DFT results

When TaSnSSe3 (space group P3m1) is calculated with rev-vdW-DF2, the formation energy from the elements is -0.57 eV per atom.

We ran r2SCAN+D3(BJ) on Ga3AlP3Sb (space group R3m) (remark: doubtful: it includes the strain energy of another functional's geometry) and found that its formation energy from the elements is -0.41 eV per atom.